| compound | space group | system | functional | result |
|---|---|---|---|---|
| GeSc₂Se₂Te₂ | I4̄m2 | biaxial ε_∥ = -1.2%, (001) plane | PET-OMat-S (machine-learned potential) | E_strain 3.428 meV per atom; average of the two in-plane principal stresses (tension taken as positive) -1.786 GPa |
| Zn₂HfSiO₆ | R3 | - | PBE | E_f -2.32 eV atom⁻¹ |